1. a Si vacancy near the interface of SiO2 on 4H-SiC(11-20), 2.3 Å into the 4H-SiC from interface 1, at a site bonded to 4 C: DFT-HSE06 (remark: one site in one model; the defect moves or rebonds away from this site; its rebonding leaves an atom further out short of a bond) net spin moment (charge state +2) 0.00 μB, shortest distance across the vacancy, C-C (charge state +2) 1.49 Å
2. wurtzite GaN (P6$_{3}$mc, #186), niobium-on-gallium substitution, charge 0, spin 1, about C3v symmetry, nucleus: N with 3 Ga at 1.93 to 1.94 Å and 1 Nb at 2.07 Å, 2.07 Å from the atom with the most spin, mean of 3 alike: r2SCAN on HSE06 geometries quadrupole coupling eQVzz/h of ¹⁴N -1.46 MHz, net spin on the atom (in its Voronoi cell) 0.063 electrons
3. Si$_{0.75}$Ge$_{0.25}$(001)/SiO$_{2}$ heterostructure with the Si$_{0.75}$Ge$_{0.25}$ epitaxially strained to Si, Si atom (bonded to 1 H at 1.48 Å, 2 O at 1.63 to 1.64 Å and 1 Si at 2.36 Å; bonded to the added H; 0.1 Å into the Si0.75Ge0.25 from the interface) at interstitial H (charge 0; spin moment 1 μB; 0.9 Å into the amorphous SiO2 from the interface) in a stack: r2SCAN ΔSCF on HSE06 geometries (remark: atoms' shifts narrowly missed their lab check; one small model of the interface; the alloy is an ordered stand-in; the mean of any spin-split line; the frozen core made Si's shifts 12% too large in test molecules) core-level Si 2p binding-energy shift (relative to the mean line inside the Si0.75Ge0.25 without the defect) 2.09 eV
4. gas-phase abstraction pathway from IrCl3 + SiCl3 to IrCl2 + SiCl4: ωB97X-D3(BJ) Hirshfeld charge on the Ir in the first product 0.27 e, Si-Cl distance (new bond in the second product) 2.02 Å, Si-Cl Mayer bond order (new bond in the second product) 1.25, Hirshfeld charge on the Si in the second product 0.34 e
5. sapphire (Al$_{2}$O$_{3}$), nickel-on-aluminum substitution, charge -2, spin 1/2, about C1 symmetry, nucleus: O with 3 Al at 1.78 to 1.87 Å, 2.37 Å from the atom with the most spin: PBEsol on HSE06 geometries isotropic ¹⁷O hyperfine coupling a -4.87 MHz, axial ¹⁷O hyperfine coupling b (A∥ = a + 2b) -2.31 MHz, quadrupole coupling eQVzz/h of ¹⁷O 2.73 MHz, net spin on the atom (in its Voronoi cell) 0.009 electrons
6. anatase TiO2 (I41/amd), Er on Ti's site: DFT-HSE06 (remark: the host's gap is unsure; not checked against measurements; 4f levels left out) transition level above valence band (+1/-1) 0.99 eV, transition level below conduction band (+1/-1) 2.68 eV
7. 3C-SiC (F$\bar{4}$3m, #216), aluminum-on-silicon substitution complexed with a boron-on-carbon substitution, 3C polytype, q = -1, S = 1/2, near-C3v symmetry: DFT-HSE06 net spin on all the Al atoms 0.15 electrons, net spin on all the B atoms 0.48 electrons, net spin on all the C atoms 0.29 electrons, net spin on all the Si atoms 0.08 electrons
8. Si(111), with one H on each top Si atom, after 7.8 exchanges per nm² of H for F, one impact of a neutral 25 eV Ar atom, incident along the normal, on a line that passes 1.72 Å from F 1.6 Å above the top and 1.72 Å from Si at the top, slab at 0 K, depths below the host's highest atom, negative above it: r2SCAN molecular dynamics (remark: one trajectory, not a mean) distance from the projectile to its nearest atom (at 39.3 fs) 1.61 Å, distance from the projectile to its nearest atom (at 45.3 fs) 1.81 Å, distance from the projectile to its nearest atom (at 109.6 fs) 2.84 Å, distance from the projectile to its nearest atom (at 157.6 fs) 2.90 Å, distance from the projectile to its nearest atom (at 205.6 fs) 3.00 Å, distance from the projectile to its nearest atom (at 253.6 fs) 3.59 Å
9. amorphous ternary oxide containing gallium and zinc in a mole ratio of 2 to 1, O atom (neighbours Ga at 1.86 Å (which has 4 O), Ga at 2.03 Å (4 O), Zn at 2.03 Å (5 O), Zn at 2.07 Å (5 O); 3.77 Å from the defect) at an O vacancy with one H 3.6 Å away (charge -1; as H on metal; the missing O was bonded to 2 Ga and 1 Zn; the metals nearest to the vacant site are Ga at 1.5 Å, Ga at 1.6 Å, Zn at 2.1 Å, Ga at 3.2 Å and Ga at 3.2 Å): r2SCAN ΔSCF (remark: not checked against measurements; a learned potential made the glass; metals trap two of the electrons; includes a lasting rearrangement of the glass; without the cell's charged background, about 0.2 eV higher per unit of positive charge) core-level O 1s binding-energy shift (relative to its element's mean in the defect-free film) -0.36 eV
10. aqueous [AsO2(C3H2O4)(OH)]²⁻, tetrahedral, singlet, ligand bound by 1 carboxyl O; ligand, in any protonation state: malonate: B3LYP-D4/C-PCM with no outer waters O-H bond length of the most positive H 1.025 Å, zero-point energy 193.9 kJ/mol, coordination number of As 4
11. amorphous ternary oxide containing indium and gallium in a mole ratio of 1 to 1, O atom (bonded to 1 In and 2 Ga; 2.90 Å from the defect) at an O vacancy with one H 3.7 Å away (charge -1; as H on metal; the missing O was bonded to 1 In and 2 Ga; the metals nearest to the vacant site are In at 1.5 Å, In at 2.0 Å, In at 2.4 Å, In at 3.3 Å and Ga at 3.3 Å): LAK on r2SCAN geometries (remark: such values missed their lab check; a learned potential made the glass; it may ionize in a larger cell; metals trap two of the electrons, and in HSE06 such forms are almost never as stable as charge +1) quadrupole coupling C_Q of ¹⁷O 5.25 MHz
12. Sn-doped BP (F-43m, 3.12% of B sites substituted, 1.3×10²¹ cm⁻³), neutral dopants in a periodic supercell, undoped r2SCAN lattice parameters, without SOC: TASK on r2SCAN geometries (remark: not checked against measurements) dopant scattering potential for electrons (rms matrix element times cell volume, between states 0.69 Å⁻¹ apart and 0.04 eV from the band edge) 3 eV Å³
13. WC (P-6m2), Fe migration by the vacancy mechanism, on C's site, paired with a vacancy of C, rich limits set by the pure elements or spontaneous vacancies, ignoring other compounds: PBEsol on r2SCAN geometries (remark: the same calculation in r2SCAN missed its lab check; an upper bound; a lower path may be missing; diffusion in real samples may be far faster) activation energy of diffusion with equilibrium vacancies (W-rich) 3.74 eV, activation energy of diffusion with equilibrium vacancies (C-rich) 4.23 eV
14. amorphous ternary oxide containing indium and gallium in a mole ratio of 1 to 5, Ga atom (with a share of the trapped electrons; neighbours O at 1.80, 1.92 and 2.10 Å; nearest metal Ga at 2.45 Å; 1.82 Å from the defect) at an O vacancy holding one H (charge -1; as H on metal; the missing O was bonded to 1 In and 2 Ga; nearest metals Ga at 1.3 Å, Ga at 1.8 Å, In at 2.4 Å, Ga at 3.1 Å and Ga at 3.6 Å): r2SCAN ΔSCF (remark: not checked against measurements; a learned potential made the glass; the structure isn't a minimum in HSE06; it may ionize in a larger cell; metals trap two of the electrons, and in HSE06 such forms are almost never as stable as charge +1; without the cell's charged background, about 0.2 eV higher per unit of positive charge) core-level Ga 2p binding-energy shift (relative to its element's mean in the defect-free film) -1.51 eV
15. aqueous oxidation of the Si-H bond of Si-H on the dimer of a nine-atom cage cut from Si(100) and capped with H (a cluster model of silicon) by H2O2 with NH3, +3 explicit H2O, [preassociated etchant] = 1 M, stepwise oxidation: r2SCAN-D4/SMD//B3LYP-D4 (remark: this method missed its lab check; the change with temperature is unreliable) log10 of the Eyring rate per bond in s⁻¹ (80 °C, 1 mol/L of preassociated etchant) 1.8
16. NbN (niobium nitride) (P$\bar{6}$m2, #187), interstitial carbon diffusion, C on the N site with that atom kicked out in the ground state, at the highest saddle point for 3D diffusion, where C has 3 Nb and 4 N neighbors: DFT-r2SCAN vibrational energy ħω of C in the fixed host (lower of two modes across the path) 83 meV, vibrational energy ħω of C in the fixed host (higher of two modes across the path) 122 meV
17. substitutional Nb on the Ti site in amorphous Ti$_{38}$B$_{25}$N$_{37}$, arithmetic mean over sites: DFT-r2SCAN (remark: not checked against measurements; a learned potential made the glass; the electronic state varies in some hops; sites were chosen for an easy hop of the host's atom) barrier to hop into a neighbouring Ti vacancy 1.57 eV, activation energy of the vacancy hop relative to Ti's own (barrier difference less binding) 0.38 eV
18. AuAl$_{2}$ intermetallic (Fm$\bar{3}$m, #225), vacancy-assisted molybdenum migration, Al-site substitutional–vacancy pair, vacancy also on the Al site: PBEsol on r2SCAN geometries (remark: not checked against measurements; a moment differs between the k-meshes; activation energies built on it missed their lab check) migration barrier (in all three dimensions) 2.42 eV
19. amorphous phase of LaAlO$_{3}$, one H2 molecule, lowest-energy interstitial site of one cell, centre 2.34 Å from the nearest pristine host atom, shortest contact with the host H···O 2.10 Å: rev-vdW-DF2 on r2SCAN+rVV10 geometries (remark: not checked against measurements; a learned potential made the glass) solution energy (from the free gas, negative if bound) 0.03 eV
20. amorphous ternary oxide containing gallium and zinc in a mole ratio of 1 to 1, Ga atom (bonded to 4 O at 1.81 to 1.87 Å), defect-free, melt-quenched sample 3: LAK on r2SCAN geometries (remark: such values missed their lab check; a learned potential made the glass) quadrupole coupling C_Q of ⁷¹Ga 14.3 MHz
21. amorphous In-Zn oxide (In:Zn = 2:1), In atom (bonded to 5 O and 1 H; to 6 O without the defect; 2.15 Å from the defect) at an O vacancy holding one H (charge +1; as H on metal; the missing O was bonded to 3 In; nearest metals In at 2.0 Å, In at 2.3 Å, In at 2.4 Å, In at 3.1 Å and In at 3.2 Å): HSE06 on r2SCAN geometries (remark: such values missed their lab check, which had only other elements; a learned potential made the glass; the structure isn't a minimum in HSE06) quadrupole coupling C_Q of ¹¹⁵In -169 MHz
22. HF-mediated cleavage, with H$_{3}$PO$_{4}$, of the Si–N bond in the SiO_xN_y cluster Si(OSiH$_{3}$)$_{3}$–NHSiH$_{3}$ in aqueous solution, associative mechanism, 3 additional explicit waters, preformed etchant complex at 1 mol/L: LC-ωPBE-D3(BJ)/SMD//B3LYP-D4 (remark: this method missed its lab check; ωB97M-V's Si-N barriers are far below those from measured etch rates) Gibbs energy barrier at 25 °C (largest rise from the reactants or any minimum reached first) 53.0 kJ/mol, log10 of the Eyring rate per bond in s⁻¹ (25 °C, 1 mol/L of preassociated etchant) 3.5
23. amorphous ternary oxide containing gallium and zinc in a mole ratio of 5 to 1, O atom (bonded to 2 Ga and 1 Zn; 3.85 Å from the defect) at an O vacancy with one H 2.1 Å away (charge -1; as H on metal; the missing O was bonded to 3 Ga; the metals nearest to the vacant site are Ga at 1.5 Å, Ga at 1.6 Å, Ga at 2.1 Å, Ga at 3.2 Å and Zn at 3.3 Å): LAK on r2SCAN geometries (remark: such values missed their lab check; a learned potential made the glass; metals trap two of the electrons) quadrupole coupling C_Q of ¹⁷O -5.22 MHz
24. a single Hf adatom at an A step (with a square microfacet) of Ni(111): r2SCAN+rVV10 (remark: this method missed its lab check on barriers) hopping barrier on the upper terrace 0.073 eV, hopping barrier along the step's foot 0.202 eV, barrier for descending the step by a hop, from its upper edge 0.935 eV, Ehrlich-Schwoebel barrier by a hop (descent saddle less terrace saddle) 1.208 eV, barrier for descending the step by exchange, from its upper edge 0.202 eV, Ehrlich-Schwoebel barrier by exchange (descent saddle less terrace saddle) 0.475 eV
25. CH$_{3}$Br adsorbed on a Si-terminated ZrSi$_{2}$(021) slab (axes c < a < b): rev-vdW-DF2 shortest bond from adsorbate Br to surface Zr 2.87 Å, C-H bond length within the adsorbate 1.09 Å, C-Br bond length within the adsorbate 2.01 Å
26. β-Si3N4 (P63/m), C on Si's site next to Ge on Si's site, charge -1, spin 1/2, about C1 symmetry, nucleus: Si with 4 N at 1.73 to 1.77 Å, 2.99 Å from the atom with the most spin: DD-PBE0 on HSE06 geometries (remark: the isotropic part lacks core polarization) isotropic ²⁹Si hyperfine coupling a -75.0 MHz, axial ²⁹Si hyperfine coupling b (A∥ = a + 2b) -4.18 MHz
27. Hf$_{0.5}$Zr$_{0.5}$O$_{2}$/SiO$_{2}$ gate stack on Si(001), Si atom (bonded to 3 O at 1.69 to 1.78 Å and 1 Zr at 3.26 Å; 1.3 Å from the defect's centre; 0.7 Å into the amorphous SiO2 from the SiO2/Hf0.5Zr0.5O2 interface nearest the channel's lower face) at an O vacancy (charge 0; 0.1 Å into the amorphous Hf0.5Zr0.5O2 from the SiO2/Hf0.5Zr0.5O2 interface nearest the channel's lower face) in a stack: PBEsol ΔSCF on HSE06 geometries (remark: atoms' shifts narrowly missed their lab check; one small model of the interface; a final state kept from drawing electrons into an empty level; the frozen core made Si's shifts 12% too large in test molecules; includes this model's interface dipole) core-level Si 2p binding-energy shift (relative to the mean line inside the Si without the defect) 2.47 eV, initial-state part of the Si 2p shift (relative to the mean line inside the Si without the defect) 1.12 eV, final-state (screening) part of the Si 2p shift (relative to the mean line inside the Si without the defect) 1.35 eV
28. fluorinated ($\bar{1}$11) facet of m-ZrO$_{2}$ carrying 18.0 F per square nanometre, reaction Zr(Me2amd)2* + F* + H(Me2amd)(g) → Zr(Me2amd)3* + HF(g) (Me2amd = N,N'-dimethylacetamidinate) at a top Zr atom (originally bonded to 6 F; already out on the surface, 6.4 Å from its lattice site), with surface reconstruction, 1.33 nm² surface cell: ωB97M-V//r2SCAN+rVV10 (remark: not checked against measurements; includes a rearrangement of the surface; the surface has many rebuilt forms, and lower ones may exist; the surface is metastable, as it has a lower form) reaction energy of the ligand's uptake 0.35 eV
29. amorphous In-Ga-Zn oxide (In:Ga:Zn = 3:2:1), 12 O atoms (those within 4 Å of the defect) at an O vacancy holding one H (charge +1; as H on metal; the missing O was bonded to 4 In; nearest metals In at 2.0 Å, In at 2.2 Å, In at 2.2 Å, In at 2.3 Å and Ga at 3.3 Å): DFT-r2SCAN (remark: not checked against measurements; a learned potential made the glass; without the cell's charged background, about 0.2 eV higher per unit of positive charge) mean initial-state O 1s binding-energy shift (relative to the same atoms without the defect) 0.22 eV
30. a-InGaZnO (In:Ga:Zn = 3:1:1), 12 O atoms (those within 4 Å of the defect) at interstitial H (charge -1; as H on metal; nearest metals Zn at 1.6 Å, Ga at 1.8 Å, In at 3.1 Å, In at 3.3 Å and In at 3.3 Å): DFT-r2SCAN (remark: not checked against measurements; a learned potential made the glass; usually not the lowest form at this charge; without the cell's charged background, about 0.2 eV higher per unit of positive charge) mean initial-state O 1s binding-energy shift (relative to the same atoms without the defect) -0.05 eV
31. low quartz (SiO$_{2}$), zirconium-on-silicon substitution complexed with an oxygen monovacancy, most favourable atomic arrangement for each defect charge: DFT-HSE06 (remark: not checked against measurements) transition level above valence band (0/-1) 6.74 eV, pressure coefficient of the transition level's height above the valence band (0/-1) 8 meV/GPa, pressure coefficient of the transition level's depth below the conduction band (0/-1) 97 meV/GPa
32. hydrolysis of the Si–N bond in the silicon nitride cluster model Si(NH$_{2}$)$_{3}$-NH$_{2}$ by water in aqueous solution, +6 explicit H2O, pure H2O, associative: ωB97M-V/SMD//B3LYP-D4 (remark: this method missed its lab check) Gibbs energy of the reactant complex relative to the separated reactants (25 °C) 11.5 kJ/mol, Gibbs energy of the first transition state relative to the separated reactants (Si-O forms, 25 °C) 71.0 kJ/mol, Gibbs energy of the first intermediate relative to the separated reactants (adduct, 25 °C) -5.8 kJ/mol, Gibbs energy of the second intermediate relative to the separated reactants (adduct, 25 °C) -9.7 kJ/mol, Gibbs energy of the second transition state relative to the separated reactants (Si-N breaks, 25 °C) -6.2 kJ/mol, Gibbs energy of the product complex relative to the separated reactants (25 °C) -72.3 kJ/mol